We ran DFT (r2SCAN) on Au3Ca5(101) surface (I4/mcm, No. 140) (terminated by half a plane of Ca, with Ca and Au beneath) and found that its work function is 2.76 eV.